First-principles data

GFN1-xTB (tight binding) run on rhombohedral ordered In₀.₅Ga₀.₅P₀.₇₅As₀.₂₅ (space group R3m), +1% strain applied along the [0001] axis finished: E(ε) − E(0) = 0.801 meV atom⁻¹, σ (uniaxial, tension positive) = 1.057 GPa
GGA-PBEsol run on tetragonal KLaTi₂O₆ (space group I-42m), +2% strain applied along the [001] axis finished: E(ε) − E(0) = 3.425 meV atom⁻¹, σ (uniaxial, tension positive) = 4.739 GPa
rigid-ion Morse (force field) run on cubic ordered Mg₀.₅Zn₀.₅Al₂O₄ (space group F-43m), +3.6% (001) biaxial strain finished: E(ε) − E(0) = 14.56 meV atom⁻¹, mean in-plane stress σ_∥ (positive = tensile) = 6.636 GPa
PBE+D3(BJ) run on monoclinic Hg₃Bi₂S₂Cl₈ (space group C2/m), -1% (001) biaxial strain finished: E(ε) − E(0) = 0.848 meV atom⁻¹, mean in-plane stress σ_∥ (positive = tensile) = -0.512 GPa